Zr4Co4ZnAg in C2/m; PBEsol; bulk elastic modulus 158 GPa
MgZnGeSe2S2 in C2; PBEsol; bulk elastic modulus 39 GPa
Mg2SnTe3 in P-3m1; PET-OMat-S (machine-learned potential); bulk elastic modulus 43 GPa
Ti2S3Se in P-3m1; rVV10; bulk elastic modulus 40 GPa